DFT results

r2SCAN+rVV10 run on Hf4S5Te3 in Pm finished: density of states within about 0.4 eV of the Fermi energy = 0.103 states/eV per atom
DFT-PBE run on MgCuO2 in Amm2 (remark: doubtful) finished: density of states within about 0.4 eV of the Fermi energy = 0.277 states/eV per atom
DFT-PBEsol run on WTiAl10 in P312, trigonal (remark: doubtful) finished: density of states within about 0.4 eV of the Fermi energy = 0.471 states/eV per atom
DFT-r2SCAN run on WMo2N3 in P-6m2 finished: density of states within about 0.4 eV of the Fermi energy = 0.434 states/eV per atom
DFT-PBEsol run on Ti2CuNiAl8 in P4/mmm finished: density of states within about 0.4 eV of the Fermi energy = 0.785 states/eV per atom, degree of spin polarisation around EF = -4.93 %, maximum spin magnetic moment on a single atom = 0.197 μ_B
DFT-PBEsol run on Fe3CoPt3Ni5 in Pmm2, orthorhombic, +3% biaxial strain in the (001) plane finished: density of states within about 0.4 eV of the Fermi energy = 0.922 states/eV per atom, degree of spin polarisation around EF = -53.93 %, maximum spin magnetic moment on a single atom = 2.969 μ_B, energy difference ΔE with respect to the unstrained lattice = 18.56 meV per atom, half-trace of the in-plane stress tensor (compression negative) = 7.620 GPa
DFT-PBEsol run on MgZn13 in Fm-3c, cubic, on the lattice of NaZn13 finished: density of states within about 0.4 eV of the Fermi energy = 0.166 states/eV per atom
DFT-PBEsol run on HfZr3Ti2N6 in Amm2, orthorhombic, -3% biaxial strain in the (001) plane (remark: doubtful) finished: density of states within about 0.4 eV of the Fermi energy = 0.337 states/eV per atom
DFT-r2SCAN run on W2TeReO12 in Pmmm finished: density of states within about 0.4 eV of the Fermi energy = 0.157 states/eV per atom
DFT-PBE run on GeBiSbTe4 in C2/m, monoclinic (remark: doubtful: the average over energy may be far from the value at the Fermi level itself, and can even change the other way) finished: density of states within about 0.4 eV of the Fermi energy = 0.434 states/eV per atom
vdW-DF run on Ga5AlN5Sb in P3m1, trigonal finished: density of states within about 0.4 eV of the Fermi energy = 0.109 states/eV per atom
DFT-PBE run on TaNbWC3 in P-62m, hexagonal finished: density of states within about 0.4 eV of the Fermi energy = 0.473 states/eV per atom, ΔE relative to the P-6 configuration = -0.579 meV per atom
DFT-PBE run on Nb5N6 in P63/mcm, hexagonal (remark: doubtful) finished: density of states within about 0.4 eV of the Fermi energy = 0.294 states/eV per atom
DFT-PBEsol run on Ti8C5 in R-3m, rhombohedral, +1% biaxial strain in the (0001) plane finished: density of states within about 0.4 eV of the Fermi energy = 0.492 states/eV per atom, energy difference ΔE with respect to the unstrained lattice = 3.175 meV per atom, half-trace of the in-plane stress tensor (compression negative) = 4.141 GPa
DFT (LDA) run on RuCo2NiSi8 in Cmmm, orthorhombic, -2% biaxial strain in the (001) plane finished: density of states within about 0.4 eV of the Fermi energy = 0.322 states/eV per atom
DFT-PBE run on HfNbGe2O8 in P-4m2, tetragonal, at 3 GPa finished: density of states within about 0.4 eV of the Fermi energy = 0.177 states/eV per atom
MS2 run on MnFe2Pt9 in P4/mmm, tetragonal finished: density of states within about 0.4 eV of the Fermi energy = 0.787 states/eV per atom, degree of spin polarisation around EF = -8.59 %, maximum spin magnetic moment on a single atom = 3.999 μ_B
DFT-r2SCAN run on NaSi5 in P-421m (remark: doubtful: the k-mesh, or the interpolation on it, may be too coarse) finished: density of states within about 0.4 eV of the Fermi energy = 0.213 states/eV per atom
SCAN run on InB6Sb7 in R3m finished: density of states within about 0.4 eV of the Fermi energy = 0.184 states/eV per atom
DFT-PBE run on FePt3Pd2 in Pmmm, orthorhombic (remark: doubtful: the average over energy may be far from the value at the Fermi level itself, and can even change the other way) finished: density of states within about 0.4 eV of the Fermi energy = 1.191 states/eV per atom, degree of spin polarisation around EF = -13.07 %
DFT-PBE run on Hf3NbFe8 in P3m1, trigonal, +0.8% uniaxial strain along [0001] finished: density of states within about 0.4 eV of the Fermi energy = 1.024 states/eV per atom, degree of spin polarisation around EF = -8.03 %, maximum spin magnetic moment on a single atom = 1.777 μ_B, energy difference ΔE with respect to the unstrained lattice = 0.643 meV per atom, uniaxial stress σ (positive in tension) = 1.889 GPa
PW91 run on CsRbOs4O12 in I-4m2, tetragonal finished: density of states within about 0.4 eV of the Fermi energy = 0.547 states/eV per atom
DFT (LDA) run on cubic Mo4GaSe8, +0.8% biaxial strain in the (001) plane (remark: doubtful) finished: density of states within about 0.4 eV of the Fermi energy = 0.389 states/eV per atom
DFT-PBE run on Hf3CN2 in Fmmm, orthorhombic finished: density of states within about 0.4 eV of the Fermi energy = 0.224 states/eV per atom
PW91 run on Ta3CN2 in Pmm2, orthorhombic, -2.4% uniaxial strain along [100] finished: density of states within about 0.4 eV of the Fermi energy = 0.242 states/eV per atom
DFT-PBEsol run on Mn3Co6Ga2Si in I4/mmm, tetragonal, +0.5% biaxial strain in the (001) plane finished: density of states within about 0.4 eV of the Fermi energy = 0.497 states/eV per atom, degree of spin polarisation around EF = 67.24 %, maximum spin magnetic moment on a single atom = 2.804 μ_B, energy difference ΔE with respect to the unstrained lattice = 0.471 meV per atom, half-trace of the in-plane stress tensor (compression negative) = 1.268 GPa
DFT-r2SCAN run on Hf5ZrN6 in P2/m, monoclinic, +0.5% uniaxial strain along [010] finished: density of states within about 0.4 eV of the Fermi energy = 0.292 states/eV per atom, energy difference ΔE with respect to the unstrained lattice = 0.308 meV per atom, uniaxial stress σ (positive in tension) = 1.833 GPa
PBE+D3(BJ) run on Zr2Pt3Se10 in P-3m1 finished: density of states within about 0.4 eV of the Fermi energy = 0.199 states/eV per atom
vdW-DF2 run on NbW3S7Se in Cm, -1% uniaxial strain along [100] finished: density of states within about 0.4 eV of the Fermi energy = 0.235 states/eV per atom
WC run on Hf3WO8 in Pmmm, orthorhombic (remark: doubtful) finished: density of states within about 0.4 eV of the Fermi energy = 0.392 states/eV per atom
DFT-PBE run on Ta5WC6 in Cmmm, -1.5% uniaxial strain along [001] finished: density of states within about 0.4 eV of the Fermi energy = 0.344 states/eV per atom, uniaxial stress σ (positive in tension) = -12.58 GPa
DFT-PBEsol run on ordered Hf0.5Zr0.5N in P-6m2, hexagonal finished: density of states within about 0.4 eV of the Fermi energy = 0.256 states/eV per atom